Simulation summary

tetragonal UOBr4 [I4/m] by r2SCAN+rVV10 -> bulk over shear modulus 1.78, longitudinal sound speed 2.65 km/s, transverse sound speed 1.50 km/s, mean sound speed 1.67 km/s, Debye temperature 160 K, minimum lattice thermal conductivity 0.32 W/(m K)
CsBiBeTe3 [P21/m] by r2SCAN+rVV10 -> energy of formation -0.61 eV per atom
orthorhombic YV2Fe5Co5 [Imm2] by r2SCAN -> magnetisation 1.18 T, spin polarisation at Fermi level -34 %
ScNi4Ag [F-43m] by r2SCAN -> states at the Fermi level per eV per atom of its element (Sc 3d) 0.54, states at the Fermi level per eV per atom of its element (Ni 3d) 0.87, states at the Fermi level per eV per atom of its element (Ag 4d) 0.038
cubic MgTiPtZn [F-43m] by r2SCAN -> bulk modulus 133 GPa
monoclinic WRuB [C2/m] by r2SCAN -> mean Bader charge (W) 0.89 e, mean Bader charge (Ru) -0.33 e, mean Bader charge (B) -0.56 e
tetragonal Sr3TiRuO7 [I4mm] by r2SCAN -> elastic constant (C11) 319 GPa, elastic constant (C12) 77.0 GPa, elastic constant (C13) 88.5 GPa, elastic constant (C33) 276 GPa, elastic constant (C44) 74.8 GPa, elastic constant (C66) 83.1 GPa
orthorhombic GdScS3 [Pnma] by r2SCAN -> Curie Weiss temperature -1.3 K
monoclinic Yb2IrGe2 [C2/m] by r2SCAN -> unscreened plasma energy of free electrons 2.70 eV, least unscreened plasma energy over polarisations 1.43 eV, lowest plasmon 15.61 eV, sunlight absorbed by an opaque piece 49 %, daylight through a 10 nm film 33 %, width of hyperbolic range 0.00 eV
triclinic C10H10F2S2 [P-1] by r2SCAN+SOC -> valence spin splitting 0.00 meV, valence spin splitting coefficient α 0.00 eV Å, conduction spin splitting 0.00 meV, conduction spin splitting coefficient α 0.00 eV Å
monoclinic AgTeBr [P2_1/m] by HSE06 -> calculated least direct gap 0.98 eV, calculated band gap with spin-orbit coupling 0.64 eV, calculated least direct gap with spin-orbit coupling 0.84 eV
Pd3Pt2Ag3 [Immm] by r2SCAN -> width of hyperbolic range 0.00 eV, mean interband ε2 from 800 to 2500 nm 43
trigonal Ba3CrU2S9 [P-3m1] by r2SCAN+rVV10 -> net moment 0.40 μB per atom
hexagonal Y3Rh9Sn3P2 [P-62m] by r2SCAN -> reflectance (450 nm) 47 %, reflectance (550 nm) 49 %, reflectance (633 nm) 54 %, reflectance (650 nm) 55 %
monoclinic K3Pm2TmSe6 [C2/m] by r2SCAN+rVV10 -> hole mass (along a) 0.52 m_e, hole mass (along b) 0.52 m_e, hole mass (normal to the ab plane) 2.9 m_e
orthorhombic La3AsO6 [Cmc2_1] by r2SCAN -> energy of formation -3.13 eV per atom
monoclinic Mg6Ga5 [C2/m] by r2SCAN -> energy of formation -0.04 eV per atom
monoclinic Pt3Ga4 [C2/m] by r2SCAN -> width of hyperbolic range 0.00 eV, mean interband ε2 from 800 to 2500 nm 36
triclinic C8H14N4S [P-1] by r2SCAN+rVV10 shifted to the HSE06 gap -> refractive index at long wavelengths 1.73, electronic permittivity 2.98, refractive index at 589 nm 1.76, birefringence at long wavelengths 0.228, birefringence at 589 nm 0.256, Abbe number 30
tetragonal Pt2Sn [I4/mmm] by r2SCAN -> mean Bader basin volume (Pt) 21.3 Å³, mean Bader basin volume (Sn) 15.3 Å³
hexagonal FrNpTe2 [P6_3/mmc] by r2SCAN+rVV10 -> hole mass (in the ab plane) 0.65 m_e, hole mass (along c) 1.2 m_e
tetragonal YCu2Ge2 [P4/nmm] by r2SCAN -> mean interband ε2 from 800 to 2500 nm 27
monoclinic K2SrAcO4 [P2/m] by r2SCAN -> magnetisation 0.076 T, spin polarisation at Fermi level -96 %
Ba2NiPoO6 [C2/m] by HSE06 -> calculated band gap 2.09 eV